2D HfOF<sub>2</sub> (monolayer, NbOI<sub>2</sub> prototype) (relaxed from a polar start) was studied in r2SCAN+rVV10 (remark: not checked against measurements; it has no polar well; another form is lower than the polar one), where its minimum bond length d(Hf–O) for Hf in 6-fold coordination equals 1.96 Å, its maximum Hf-O distance for Hf with 6 neighbors equals 1.97 Å and its Hf–F bond length at 6-coordinated Hf equals 2.09 Å.